Relaxed structures from a DFT study of S substituting for Cu at the coincidence interface of Al-terminated θ-CuAl2(001) with Ta-terminated WC-type TaN(0001)

They can include metastable forms and reference structures, such as a clean host or a free molecule. Learned potentials proposed many of the starting structures, and made any amorphous part.

A slab (Al62Cu30N45STa60), relaxed in r2SCAN with the first 48 atoms held:
198
Lattice="6.0007 6.0007 0 -12.0015 6.0007 0 0 0 35.52" pbc="T T F"
N 1.68 2.054 13.746
N -9.531 5.256 13.701
N -1.928 5.659 13.749
N 5.671 6.046 13.747
N -4.745 6.469 13.737
N -7.523 7.259 13.728
N -5.535 9.249 13.729
N -1.137 2.862 13.8
N -3.934 3.651 13.75
N 3.668 4.057 13.757
N -6.737 4.447 13.77
N 0.883 4.844 13.791
N 2.879 6.842 13.792
N 0.071 7.654 13.776
N -2.721 8.462 13.771
Ta -2.366 4.076 15.233
Ta -5.137 4.861 15.187
Ta -7.973 5.676 15.172
Ta -0.339 6.023 15.22
Ta -10.721 6.429 15.155
Ta -3.154 6.846 15.186
Ta 1.687 8.048 15.224
Ta -8.712 8.436 15.191
Ta -3.969 9.682 15.174
Ta -6.727 10.421 15.196
Ta -1.525 1.22 15.271
Ta 0.488 3.234 15.269
Ta 2.478 5.23 15.32
Ta -5.948 7.657 15.251
Ta -1.124 8.832 15.311
Cu -6.841 4.748 17.242
Cu -3.059 8.53 17.239
Cu -9.945 7.494 17.337
Cu -5.804 11.642 17.342
Cu -2.603 2.602 17.419
Cu -0.912 4.29 17.423
Al -4.739 3.614 17.632
Al -9.335 5.018 17.601
Al -1.927 6.425 17.613
Al -4.758 6.456 17.589
Al 0.818 6.852 17.598
Al -8.035 9.699 17.561
Al -7.471 7.071 17.698
Al -5.394 9.16 17.7
Al -0.283 1.967 17.804
Al 1.44 4.119 17.8
Al 3.557 6.237 17.795
Al -1.16 8.836 18.72
Ta -1.534 1.257 6.513
Ta 0.467 3.257 6.513
Ta -2.331 4.054 6.514
Ta -5.13 4.853 6.507
Ta 2.467 5.257 6.514
Ta -7.932 5.655 6.5
Ta -0.331 6.055 6.515
Ta -10.735 6.457 6.503
Ta -3.13 6.854 6.507
Ta -5.932 7.655 6.5
Ta 1.67 8.055 6.515
Ta -8.734 8.458 6.504
Ta -1.129 8.854 6.508
Ta -3.931 9.655 6.5
Ta -6.734 10.458 6.504
N 1.665 2.059 7.98
N -1.133 2.856 7.989
N -3.932 3.654 7.987
N 3.666 4.059 7.981
N -6.732 4.454 7.979
N 0.868 4.856 7.99
N -9.534 5.257 7.973
N -1.931 5.655 7.987
N 5.665 6.059 7.98
N -4.732 6.455 7.978
N 2.868 6.856 7.99
N -7.534 7.257 7.973
N 0.069 7.655 7.988
N -2.731 8.455 7.979
N -5.534 9.258 7.973
Ta -1.528 1.251 9.416
Ta 0.472 3.252 9.415
Ta -2.326 4.05 9.414
Ta -5.126 4.849 9.405
Ta 2.473 5.251 9.417
Ta -7.927 5.65 9.395
Ta -0.326 6.05 9.416
Ta -10.729 6.452 9.398
Ta -3.125 6.85 9.405
Ta -5.927 7.651 9.397
Ta 1.674 8.05 9.416
Ta -8.729 8.452 9.401
Ta -1.125 8.849 9.409
Ta -3.927 9.65 9.396
Ta -6.729 10.452 9.401
N -9.531 5.253 10.846
N 1.668 2.058 10.859
N -1.13 2.853 10.879
N -3.93 3.651 10.87
N 3.667 4.057 10.863
N -6.73 4.449 10.861
N 0.871 4.853 10.88
N -1.928 5.653 10.87
N 5.666 6.056 10.86
N -4.731 6.454 10.858
N 2.871 6.853 10.88
N -7.53 7.255 10.851
N 0.071 7.653 10.875
N -2.726 8.454 10.861
N -5.531 9.254 10.851
Ta -1.529 1.252 12.337
Ta 0.471 3.251 12.336
Ta -2.327 4.05 12.325
Ta -5.129 4.849 12.31
Ta 2.473 5.251 12.34
Ta -7.926 5.649 12.294
Ta -0.324 6.051 12.329
Ta -10.73 6.453 12.293
Ta -3.126 6.852 12.31
Ta -5.928 7.652 12.303
Ta 1.673 8.048 12.329
Ta -8.728 8.453 12.304
Ta -1.126 8.85 12.333
Ta -3.925 9.65 12.295
Ta -6.73 10.452 12.305
Cu -3.777 1.97 19.347
Cu -9.166 8.391 19.334
Cu -6.74 10.836 19.301
Cu -6.314 5.275 19.445
Cu -0.313 5.448 19.366
Cu -3.546 8.026 19.46
Al -2.286 3.955 19.85
Al -10.633 6.297 19.885
Al -1.508 1.147 20.366
Al 0.53 3.174 20.42
Al -8.65 4.356 20.611
Al -5.468 9.161 20.64
Al -5.521 3.149 20.719
Al 3.39 4.279 20.702
Al -4.219 5.969 20.669
Al 1.544 6.119 20.744
Al -7.394 7.221 20.668
Al -1.462 7.203 20.753
Cu -6.434 11.233 21.619
Cu -3.449 2.204 21.713
Cu -0.548 5.123 21.748
Cu -9.52 8.082 21.678
Cu -6.476 5.205 21.821
Cu -3.485 8.2 21.845
Al 0.433 1.222 22.816
Al -4.357 4.254 22.836
Al 1.534 4.182 22.909
Al 3.453 6.147 22.881
Al -7.485 9.149 22.889
Al -1.42 9.12 22.928
Al -1.452 3.144 22.953
Al -8.561 6.077 22.979
Al -2.534 6.156 23.02
Al 0.447 7.152 23.01
Al -5.537 7.294 22.974
Al -4.526 10.187 23.039
Cu -6.573 11.247 24.048
Cu -3.521 2.239 24.095
Cu -9.515 8.11 24.124
Cu -6.263 5.175 24.198
Cu -0.521 5.166 24.259
Cu -3.507 8.227 24.294
Cu -6.023 9.015 24.943
Al 0.51 3.054 25.101
Al -8.322 4.312 25.177
Al -10.555 5.978 25.16
Al -1.562 1.067 25.335
Al 1.624 5.979 25.308
Al 3.654 4.058 25.368
Al -7.628 7.137 25.388
Al -0.068 8.616 25.392
Al -4.112 4.511 25.517
Al -2.078 6.653 25.613
Cu -1.848 3.516 25.669
Al -4.836 7.076 26.051
Cu -3.805 2.148 26.404
Cu -4.149 9.516 26.454
Cu -6.416 5.234 26.595
Cu -9.818 7.799 26.704
Al -0.462 4.967 27.097
Al -0.11 2.183 27.514
Al 2.038 4.139 27.488
Al -6.412 8.979 27.508
Al -10.454 5.581 27.817
Al 3.995 6.115 27.791
Al -8.108 4.08 27.942
Al -3.041 5.532 27.973
Al -1.099 7.51 28.023
Al -5.193 3.552 28.073
Al -8.022 6.804 28.067
Al 1.413 6.709 28.163
Al -2.466 2.977 28.287
Al -3.717 8.053 28.479
Al -5.593 6.264 28.784
S -6.38 10.87 28.938

A slab (Al62Cu30N45STa60), relaxed in r2SCAN with the first 48 atoms held:
198
Lattice="6.0007 6.0007 0 -12.0015 6.0007 0 0 0 35.52" pbc="T T F"
N 1.68 2.054 13.746
N -9.531 5.256 13.701
N -1.928 5.659 13.749
N 5.671 6.046 13.747
N -4.745 6.469 13.737
N -7.523 7.259 13.728
N -5.535 9.249 13.729
N -1.137 2.862 13.8
N -3.934 3.651 13.75
N 3.668 4.057 13.757
N -6.737 4.447 13.77
N 0.883 4.844 13.791
N 2.879 6.842 13.792
N 0.071 7.654 13.776
N -2.721 8.462 13.771
Ta -2.366 4.076 15.233
Ta -5.137 4.861 15.187
Ta -7.973 5.676 15.172
Ta -0.339 6.023 15.22
Ta -10.721 6.429 15.155
Ta -3.154 6.846 15.186
Ta 1.687 8.048 15.224
Ta -8.712 8.436 15.191
Ta -3.969 9.682 15.174
Ta -6.727 10.421 15.196
Ta -1.525 1.22 15.271
Ta 0.488 3.234 15.269
Ta 2.478 5.23 15.32
Ta -5.948 7.657 15.251
Ta -1.124 8.832 15.311
Cu -6.841 4.748 17.242
Cu -3.059 8.53 17.239
Cu -9.945 7.494 17.337
Cu -5.804 11.642 17.342
Cu -2.603 2.602 17.419
Cu -0.912 4.29 17.423
Al -4.739 3.614 17.632
Al -9.335 5.018 17.601
Al -1.927 6.425 17.613
Al -4.758 6.456 17.589
Al 0.818 6.852 17.598
Al -8.035 9.699 17.561
Al -7.471 7.071 17.698
Al -5.394 9.16 17.7
Al -0.283 1.967 17.804
Al 1.44 4.119 17.8
Al 3.557 6.237 17.795
Al -1.16 8.836 18.72
Ta -1.534 1.257 6.513
Ta 0.467 3.257 6.513
Ta -2.331 4.054 6.514
Ta -5.13 4.853 6.507
Ta 2.467 5.257 6.514
Ta -7.932 5.655 6.5
Ta -0.331 6.055 6.515
Ta -10.735 6.458 6.503
Ta -3.13 6.854 6.507
Ta -5.932 7.655 6.5
Ta 1.669 8.055 6.515
Ta -8.734 8.458 6.504
Ta -1.129 8.854 6.508
Ta -3.931 9.655 6.5
Ta -6.734 10.458 6.504
N 1.665 2.059 7.98
N -1.133 2.856 7.989
N -3.932 3.654 7.987
N 3.665 4.059 7.981
N -6.732 4.454 7.979
N 0.868 4.856 7.99
N -9.534 5.257 7.973
N -1.931 5.655 7.987
N 5.665 6.059 7.98
N -4.732 6.455 7.978
N 2.867 6.856 7.99
N -7.534 7.258 7.973
N 0.069 7.655 7.988
N -2.731 8.455 7.979
N -5.534 9.258 7.973
Ta -1.528 1.251 9.416
Ta 0.472 3.252 9.415
Ta -2.326 4.05 9.414
Ta -5.126 4.849 9.405
Ta 2.473 5.251 9.417
Ta -7.927 5.65 9.396
Ta -0.326 6.05 9.416
Ta -10.729 6.452 9.398
Ta -3.126 6.85 9.405
Ta -5.927 7.65 9.397
Ta 1.674 8.05 9.416
Ta -8.729 8.453 9.401
Ta -1.125 8.849 9.409
Ta -3.927 9.65 9.396
Ta -6.729 10.452 9.401
N -9.531 5.253 10.846
N 1.668 2.058 10.859
N -1.13 2.853 10.879
N -3.93 3.651 10.87
N 3.667 4.057 10.863
N -6.73 4.449 10.861
N 0.871 4.853 10.88
N -1.928 5.653 10.87
N 5.666 6.056 10.86
N -4.731 6.454 10.858
N 2.871 6.853 10.88
N -7.53 7.255 10.851
N 0.07 7.653 10.875
N -2.726 8.454 10.861
N -5.532 9.254 10.851
Ta -1.529 1.252 12.337
Ta 0.471 3.252 12.336
Ta -2.327 4.05 12.325
Ta -5.129 4.849 12.31
Ta 2.473 5.251 12.34
Ta -7.926 5.649 12.295
Ta -0.324 6.051 12.329
Ta -10.731 6.453 12.293
Ta -3.126 6.853 12.31
Ta -5.928 7.652 12.303
Ta 1.673 8.048 12.33
Ta -8.728 8.453 12.305
Ta -1.126 8.851 12.333
Ta -3.925 9.65 12.295
Ta -6.73 10.452 12.306
Cu -3.772 1.941 19.34
Cu -9.164 8.405 19.339
Cu -6.724 10.838 19.319
Cu -6.335 5.253 19.448
Cu -0.301 5.448 19.37
Cu -3.552 7.997 19.447
Al -2.257 3.92 19.816
Al -10.61 6.302 19.885
Al -1.468 1.15 20.362
Al 0.557 3.172 20.409
Al -2.67 10.331 20.611
Al -5.493 3.145 20.7
Al -4.256 5.942 20.668
Al -7.407 7.191 20.67
Al -5.491 9.121 20.656
Al 3.451 4.246 20.757
Al 1.572 6.099 20.767
Al -1.44 7.225 20.758
Cu -3.411 2.203 21.686
Cu -0.504 5.132 21.746
Cu -9.48 8.086 21.703
Cu -6.376 11.242 21.652
Cu -6.477 5.156 21.817
Cu -3.488 8.171 21.826
Al 0.461 1.293 22.835
Al -4.394 4.17 22.909
Al 1.573 4.156 22.928
Al -2.512 6.099 22.939
Al 3.504 6.149 22.886
Al -1.454 3.173 22.954
Al -8.508 6.074 23.007
Al -5.515 7.22 22.989
Al 0.427 7.253 23.02
Al -7.402 9.154 22.966
Al -1.53 9.164 23.038
Al -4.46 10.156 23.041
Cu -3.507 2.144 24.081
Cu -6.504 11.329 24.055
Cu -6.449 5.137 24.222
Cu -0.447 5.212 24.205
Cu -9.474 8.129 24.158
Cu -3.571 8.142 24.323
Al -4.049 5.677 25.01
Al -10.31 5.96 25.106
Cu -5.798 9.275 25.099
Al -1.457 1.326 25.236
Al 0.503 3.119 25.212
Al -1.49 7.27 25.235
Al 1.716 5.983 25.261
Al -7.342 7.244 25.279
Al -5.472 3.143 25.391
Cu -2.259 3.909 25.393
Al 3.713 4.035 25.457
Al -2.308 10.023 25.66
Cu -3.566 2.014 26.522
Al -4.748 7.663 26.535
Cu -6.283 11.367 26.497
Cu -5.958 5.41 26.589
Al -0.534 5.196 26.744
Cu -9.419 7.878 26.684
Al 0.246 1.601 27.487
Al 1.825 4.077 27.488
Al -3.073 5.553 27.515
Al 3.702 6.053 27.55
Al -9.79 5.443 27.681
Al -1.855 3.095 27.834
Al -1.271 7.732 27.888
Al -6.274 9.416 27.904
Al -7.484 7.048 27.98
Al -4.845 3.464 28.094
Al 1.18 6.662 28.106
Al -7.365 4.373 28.418
Al -3.691 8.157 28.896
Al -5.271 5.967 29.079
S -4.704 10.182 29.479

A slab (Al62Cu31N45Ta60), relaxed in r2SCAN with the first 48 atoms held:
198
Lattice="6.0007 6.0007 0 -12.0015 6.0007 0 0 0 35.52" pbc="T T F"
N 1.68 2.054 13.746
N -9.531 5.256 13.701
N -1.928 5.659 13.749
N 5.671 6.046 13.747
N -4.745 6.469 13.737
N -7.523 7.259 13.728
N -5.535 9.249 13.729
N -1.137 2.862 13.8
N -3.934 3.651 13.75
N 3.668 4.057 13.757
N -6.737 4.447 13.77
N 0.883 4.844 13.791
N 2.879 6.842 13.792
N 0.071 7.654 13.776
N -2.721 8.462 13.771
Ta -2.366 4.076 15.233
Ta -5.137 4.861 15.187
Ta -7.973 5.676 15.172
Ta -0.339 6.023 15.22
Ta -10.721 6.429 15.155
Ta -3.154 6.846 15.186
Ta 1.687 8.048 15.224
Ta -8.712 8.436 15.191
Ta -3.969 9.682 15.174
Ta -6.727 10.421 15.196
Ta -1.525 1.22 15.271
Ta 0.488 3.234 15.269
Ta 2.478 5.23 15.32
Ta -5.948 7.657 15.251
Ta -1.124 8.832 15.311
Cu -6.841 4.748 17.242
Cu -3.059 8.53 17.239
Cu -9.945 7.494 17.337
Cu -5.804 11.642 17.342
Cu -2.603 2.602 17.419
Cu -0.912 4.29 17.423
Al -4.739 3.614 17.632
Al -9.335 5.018 17.601
Al -1.927 6.425 17.613
Al -4.758 6.456 17.589
Al 0.818 6.852 17.598
Al -8.035 9.699 17.561
Al -7.471 7.071 17.698
Al -5.394 9.16 17.7
Al -0.283 1.967 17.804
Al 1.44 4.119 17.8
Al 3.557 6.237 17.795
Al -1.16 8.836 18.72
Ta -1.534 1.257 6.513
Ta 0.467 3.257 6.513
Ta -2.331 4.054 6.514
Ta -5.13 4.853 6.507
Ta 2.467 5.257 6.514
Ta -7.932 5.655 6.5
Ta -0.331 6.055 6.515
Ta -10.735 6.458 6.503
Ta -3.13 6.854 6.507
Ta -5.932 7.655 6.5
Ta 1.669 8.055 6.515
Ta -8.734 8.458 6.504
Ta -1.129 8.854 6.508
Ta -3.931 9.655 6.5
Ta -6.734 10.458 6.504
N 1.665 2.059 7.98
N -1.133 2.856 7.989
N -3.932 3.654 7.987
N 3.665 4.059 7.981
N -6.732 4.454 7.979
N 0.868 4.856 7.99
N -9.534 5.257 7.973
N -1.931 5.655 7.987
N 5.665 6.059 7.98
N -4.732 6.455 7.978
N 2.868 6.856 7.99
N -7.534 7.258 7.973
N 0.069 7.655 7.988
N -2.731 8.455 7.979
N -5.534 9.258 7.973
Ta -1.528 1.251 9.416
Ta 0.472 3.252 9.415
Ta -2.326 4.05 9.414
Ta -5.126 4.849 9.405
Ta 2.473 5.251 9.417
Ta -7.927 5.65 9.396
Ta -0.326 6.05 9.416
Ta -10.729 6.452 9.399
Ta -3.126 6.85 9.405
Ta -5.927 7.65 9.397
Ta 1.674 8.05 9.416
Ta -8.729 8.452 9.401
Ta -1.125 8.849 9.409
Ta -3.927 9.65 9.396
Ta -6.729 10.452 9.401
N -9.531 5.253 10.846
N 1.668 2.058 10.859
N -1.13 2.853 10.879
N -3.93 3.651 10.87
N 3.667 4.057 10.863
N -6.73 4.449 10.861
N 0.871 4.853 10.88
N -1.928 5.653 10.87
N 5.666 6.056 10.86
N -4.731 6.454 10.858
N 2.871 6.853 10.88
N -7.53 7.255 10.851
N 0.07 7.653 10.875
N -2.726 8.454 10.861
N -5.532 9.254 10.851
Ta -1.529 1.252 12.337
Ta 0.471 3.252 12.336
Ta -2.327 4.05 12.325
Ta -5.129 4.849 12.311
Ta 2.473 5.251 12.34
Ta -7.926 5.649 12.295
Ta -0.324 6.051 12.329
Ta -10.731 6.453 12.293
Ta -3.126 6.853 12.311
Ta -5.928 7.652 12.303
Ta 1.673 8.048 12.33
Ta -8.728 8.453 12.305
Ta -1.126 8.85 12.333
Ta -3.925 9.65 12.295
Ta -6.73 10.452 12.306
Cu -6.734 10.837 19.321
Cu -3.763 1.94 19.356
Cu -6.335 5.243 19.447
Cu -0.28 5.43 19.364
Cu -3.555 7.957 19.424
Cu -9.148 8.385 19.353
Al -2.255 3.921 19.83
Al -10.614 6.29 19.898
Al -1.48 1.131 20.383
Al 0.575 3.148 20.41
Al -8.653 4.335 20.616
Al -4.245 5.891 20.643
Al -5.488 9.117 20.633
Al -5.497 3.138 20.711
Al -7.401 7.174 20.693
Al -1.43 7.189 20.722
Al 3.456 4.22 20.783
Al 1.579 6.076 20.765
Cu -3.433 2.172 21.721
Cu -0.512 5.087 21.738
Cu -9.467 8.072 21.734
Cu -6.391 11.216 21.666
Cu -6.466 5.152 21.83
Cu -3.483 8.145 21.766
Al 0.459 1.266 22.824
Al 1.544 4.127 22.93
Al -2.514 6.059 22.884
Al 3.479 6.108 22.909
Al -1.472 3.115 22.968
Al -4.429 4.121 22.953
Al -5.506 7.193 22.959
Al 0.431 7.177 23.029
Al -7.373 9.133 23.012
Al -1.446 9.134 22.958
Al -4.458 10.185 22.984
Al -8.461 6.096 23.082
Cu -3.538 2.074 24.126
Cu -6.54 11.274 24.085
Cu -0.533 5.169 24.206
Cu -3.499 8.081 24.159
Cu -9.412 8.158 24.207
Cu -6.417 5.162 24.318
Al -3.985 5.65 25.002
Al -10.491 6.152 25.098
Al 0.453 3.07 25.191
Cu -5.553 9.31 25.158
Al -2.654 10.185 25.182
Al -1.485 1.23 25.305
Al 1.658 5.853 25.27
Al -1.41 7.357 25.265
Cu -2.298 3.764 25.438
Al -7.146 7.308 25.384
Al -5.417 3.199 25.496
Al 3.795 3.959 25.568
Al -4.036 7.804 26.466
Cu -3.636 1.839 26.565
Cu -6.294 11.299 26.624
Al -0.709 5.12 26.726
Cu -5.667 5.596 26.785
Cu -9.305 7.79 26.758
Al 0.312 1.539 27.503
Al 1.738 3.966 27.473
Al -9.848 5.357 27.541
Al -7.422 3.984 27.559
Al -3.317 5.152 27.608
Al 3.605 5.924 27.589
Al -5.972 9.191 27.736
Al -1.872 2.885 27.872
Al 1.001 6.469 28.13
Al -7.42 6.879 28.1
Al -1.726 7.342 28.085
Al -4.887 3.062 28.323
Cu -3.481 9.135 28.48
Al -4.664 7.172 29.052
Al -5.963 5.057 29.526

A slab (Al62Cu30N45STa60), relaxed in r2SCAN with the first 48 atoms held:
198
Lattice="6.0007 6.0007 0 -12.0015 6.0007 0 0 0 35.52" pbc="T T F"
N 1.68 2.054 13.746
N -9.531 5.256 13.701
N -1.928 5.659 13.749
N 5.671 6.046 13.747
N -4.745 6.469 13.737
N -7.523 7.259 13.728
N -5.535 9.249 13.729
N -1.137 2.862 13.8
N -3.934 3.651 13.75
N 3.668 4.057 13.757
N -6.737 4.447 13.77
N 0.883 4.844 13.791
N 2.879 6.842 13.792
N 0.071 7.654 13.776
N -2.721 8.462 13.771
Ta -2.366 4.076 15.233
Ta -5.137 4.861 15.187
Ta -7.973 5.676 15.172
Ta -0.339 6.023 15.22
Ta -10.721 6.429 15.155
Ta -3.154 6.846 15.186
Ta 1.687 8.048 15.224
Ta -8.712 8.436 15.191
Ta -3.969 9.682 15.174
Ta -6.727 10.421 15.196
Ta -1.525 1.22 15.271
Ta 0.488 3.234 15.269
Ta 2.478 5.23 15.32
Ta -5.948 7.657 15.251
Ta -1.124 8.832 15.311
Cu -6.841 4.748 17.242
Cu -3.059 8.53 17.239
Cu -9.945 7.494 17.337
Cu -5.804 11.642 17.342
Cu -2.603 2.602 17.419
Cu -0.912 4.29 17.423
Al -4.739 3.614 17.632
Al -9.335 5.018 17.601
Al -1.927 6.425 17.613
Al -4.758 6.456 17.589
Al 0.818 6.852 17.598
Al -8.035 9.699 17.561
Al -7.471 7.071 17.698
Al -5.394 9.16 17.7
Al -0.283 1.967 17.804
Al 1.44 4.119 17.8
Al 3.557 6.237 17.795
Al -1.16 8.836 18.72
Ta -1.534 1.257 6.513
Ta 0.467 3.257 6.513
Ta -2.331 4.055 6.514
Ta -5.13 4.853 6.507
Ta 2.467 5.257 6.514
Ta -7.932 5.655 6.5
Ta -0.331 6.055 6.515
Ta -10.735 6.458 6.503
Ta -3.13 6.854 6.507
Ta -5.932 7.655 6.5
Ta 1.669 8.055 6.515
Ta -8.734 8.458 6.504
Ta -1.129 8.854 6.508
Ta -3.931 9.655 6.5
Ta -6.734 10.458 6.504
N 1.665 2.059 7.98
N -1.133 2.856 7.989
N -3.932 3.654 7.987
N 3.665 4.059 7.981
N -6.732 4.454 7.979
N 0.868 4.857 7.99
N -9.534 5.257 7.973
N -1.931 5.655 7.987
N 5.665 6.059 7.98
N -4.732 6.455 7.978
N 2.868 6.856 7.99
N -7.534 7.258 7.973
N 0.069 7.655 7.988
N -2.731 8.455 7.979
N -5.534 9.258 7.973
Ta -1.528 1.251 9.416
Ta 0.472 3.252 9.415
Ta -2.326 4.05 9.414
Ta -5.126 4.849 9.405
Ta 2.473 5.252 9.417
Ta -7.927 5.65 9.395
Ta -0.326 6.05 9.416
Ta -10.729 6.452 9.398
Ta -3.125 6.85 9.405
Ta -5.927 7.651 9.397
Ta 1.674 8.05 9.416
Ta -8.729 8.453 9.401
Ta -1.125 8.849 9.409
Ta -3.926 9.65 9.396
Ta -6.729 10.452 9.401
N -9.531 5.253 10.846
N 1.668 2.058 10.859
N -1.13 2.853 10.879
N -3.93 3.651 10.87
N 3.667 4.057 10.863
N -6.73 4.449 10.861
N 0.871 4.853 10.88
N -1.928 5.653 10.87
N 5.666 6.056 10.86
N -4.731 6.454 10.858
N 2.871 6.853 10.88
N -7.53 7.255 10.851
N 0.071 7.653 10.875
N -2.726 8.454 10.861
N -5.532 9.254 10.851
Ta -1.529 1.252 12.337
Ta 0.471 3.252 12.336
Ta -2.327 4.05 12.325
Ta -5.129 4.849 12.31
Ta 2.473 5.251 12.34
Ta -7.926 5.649 12.294
Ta -0.324 6.051 12.329
Ta -10.73 6.453 12.293
Ta -3.126 6.853 12.31
Ta -5.928 7.652 12.303
Ta 1.673 8.048 12.329
Ta -8.728 8.454 12.305
Ta -1.126 8.85 12.333
Ta -3.925 9.65 12.295
Ta -6.73 10.452 12.305
Cu -3.773 1.948 19.346
Cu -9.161 8.402 19.321
Cu -6.73 10.834 19.296
Cu -6.314 5.259 19.448
Cu -0.313 5.44 19.392
Cu -3.535 7.986 19.449
Al -2.284 3.939 19.825
Al -10.615 6.306 19.892
Al -1.48 1.164 20.36
Al 0.542 3.183 20.416
Al -8.654 4.345 20.602
Al -7.39 7.206 20.646
Al -5.482 9.119 20.616
Al -5.502 3.145 20.714
Al 3.416 4.273 20.708
Al -4.226 5.938 20.68
Al 1.544 6.128 20.779
Al -1.445 7.213 20.79
Cu -6.403 11.231 21.601
Cu -3.422 2.232 21.708
Cu -9.476 8.105 21.664
Cu -0.528 5.149 21.796
Cu -6.464 5.18 21.819
Cu -3.486 8.166 21.82
Al 0.476 1.26 22.757
Al 3.485 6.157 22.85
Al -4.422 4.217 22.913
Al 1.574 4.179 22.91
Al -8.519 6.091 22.931
Al -7.414 9.141 22.903
Al -4.465 10.205 22.934
Al -1.421 3.16 22.956
Al -5.502 7.234 23.036
Al -1.489 9.143 23.023
Al -2.568 6.124 23.074
Al 0.448 7.229 23.052
Cu -6.488 11.278 23.99
Cu -3.495 2.231 24.114
Cu -9.462 8.123 24.113
Cu -6.46 5.1 24.198
Cu -3.521 8.277 24.235
Cu -0.468 5.235 24.282
Al -10.3 5.932 25.038
Cu -5.81 9.179 25.013
Al -1.44 1.183 25.134
Al 0.605 3.105 25.18
Al 1.735 6.026 25.29
Al -7.416 7.19 25.255
Al -5.718 2.913 25.404
Al 3.722 4.046 25.416
Al -3.824 4.871 25.442
Al -1.825 7.092 25.509
Cu -1.777 3.536 25.555
Al -2.321 10.001 25.734
Al -4.649 7.379 26.2
Cu -6.258 11.344 26.445
Cu -3.553 2.106 26.519
Cu -6.1 5.345 26.502
Cu -9.579 7.864 26.64
Al -0.447 5.156 26.866
Al 0.05 1.716 27.478
Al 1.935 4.082 27.515
Al 3.775 6.077 27.546
Al -9.889 5.436 27.632
Al -6.19 9.186 27.635
Al -7.694 7.012 27.943
Al -0.882 7.873 27.925
Al -4.736 3.717 28.028
Al -2.787 5.877 27.986
Al -2.023 3.266 28.097
Al 1.358 6.653 28.18
Al -3.393 8.503 28.343
Al -7.302 4.452 28.497
Al -5.307 6.341 28.753
S -4.765 10.069 29.325
